Computed values

Ga4PAsBiSb (Pm) by PET-MAD-S 1.6+D3(BJ) (machine-learned potential) -> volume 25.3 Å³ per atom